[optB88-vdW//rev-vdW-DF2] Cl/NiAl(100) adlayer system with atomic Cl on the Al termination, periodic surface cell of 1.0 square nanometres (remark: not checked against measurements): adlayer formation energy per adsorbate at 1.0/nm², with gas-phase Cl2 as the reference state = -2.95 eV, adlayer formation energy per adsorbate at 3.0/nm², with gas-phase Cl2 as the reference state = -2.95 eV, adlayer formation energy per adsorbate at 5.0/nm², with gas-phase Cl2 as the reference state = -2.92 eV, adlayer formation energy per adsorbate at 7.0/nm², with gas-phase Cl2 as the reference state = -2.86 eV, adlayer formation energy per adsorbate at 8.0/nm², with gas-phase Cl2 as the reference state = -2.83 eV, adlayer formation energy per adsorbate at 9.0/nm², with gas-phase Cl2 as the reference state = -2.79 eV
[ωB97M-V//r2SCAN+rVV10] α-cristobalite SiO2(101) with 4.9 single silanols per nm², reaction O-SbCl2* + H2O + H2O → O-SbCl(OH)* + HCl + H2O (co-reactant's ligand exchange; following O-H* + SbCl3 → O-SbCl2* + HCl; the grafted Sb is bonded to one O of the surface), 1.63 nm² cell (remark: not checked against measurements): coadsorption energy E_co-ads of both molecules before they react, negative if bound = -1.16 eV, reaction energy ΔE, separated reactants → separated products = 0.54 eV, reaction energy ΔE, separated reactants → separated products, at the most favorable site found = 0.34 eV, energy of the adsorbed products relative to the separated reactants, before desorption = -0.57 eV, energy required to desorb both gaseous products = 1.11 eV
[transition-state theory with Eckart tunneling on ωB97M-V//ωB97X-D3(BJ)] the gas-phase protolysis HfI4 + HBr → HfBrI3 + HI (remark: this method missed its lab check on rates): log₁₀ of the rate coefficient in cm³ molecule⁻¹ s⁻¹ at 100 °C in the high-pressure limit = -16.8, log₁₀ of the rate coefficient in cm³ molecule⁻¹ s⁻¹ at 200 °C in the high-pressure limit = -15.8, log₁₀ of the rate coefficient in cm³ molecule⁻¹ s⁻¹ at 300 °C in the high-pressure limit = -15.1, log₁₀ of the rate coefficient in cm³ molecule⁻¹ s⁻¹ at 400 °C in the high-pressure limit = -14.6
[ωB97M-V/SMD//B3LYP-D4] the aqueous cleavage of the In-N bond of In(OH)2(H2O)-NHIn(OH)2(H2O) (a cluster model of InN) by H3PO4, 3 further explicit waters, etchant at 1 mol/L, a path on which the metal first binds the new group (remark: this method missed its lab check; the metal has fewer neighbors than in many solids, so may react far more easily than its film; the metal may hold too few waters; ωB97M-V's barriers on metals are below measured ones; forms with a further bridge, which can be much lower, were left out): log10 of the pseudo-first-order Eyring rate constant per bond in s⁻¹ at 25 °C and 1 mol/L etchant = -0.6
[harmonic transition-state theory on r2SCAN+rVV10//rev-vdW-DF2] Si3H8(ads) → SiH3SiHSiH3(ads) + H(ads) on TiSi2(111) (C54 phase, Si termination, I precoverage 5.9 nm⁻²), periodic surface cell of 1.36 square nanometres (remark: the same calculation in rev-vdW-DF2 missed its lab check on clean surfaces' barriers; the layer has a lower arrangement that the search missed): log₁₀ of the reaction probability per gas-surface collision at 300 °C, without blocking by the layer = -12.2
[r2SCAN meta-GGA] C-type O3Y2, nearest-neighbor Si_Y–N_O pair, charge -2, C1 symmetry, local vibrational mode: the 2nd highest of 3, mainly a stretch of O-Si (remark: its lab check passed, but had no case like this): vibrational frequency in the harmonic approximation = 706 cm⁻¹, harmonic vibrational frequency with silicon-30 substituted for the defect's silicon-28 atom = 699 cm⁻¹, harmonic frequency ω with an O atom 1.73 Å away from the defect's Si labeled as ¹⁸O instead of ¹⁶O = 684 cm⁻¹
[LAK on r2SCAN geometries] InP (F-43m) with Al on 6.25% of the In sites (1.2×10²¹ cm⁻³), periodic array of neutral dopants, at the undoped r2SCAN+rVV10 lattice, no spin-orbit coupling (remark: not checked against measurements): electron–dopant scattering potential (rms matrix element × cell volume) for states 1.07 Å⁻¹ apart and 0.81 eV from the band edge = 8 eV Å³
[r2SCAN meta-GGA] rhombohedral BaO3Ti, Ru_i defect (remark: the spin is unsure; a lower state may be missing): on-site magnetic moment of Ru in the +1 charge state, integrated over the PAW sphere = 0.85 μB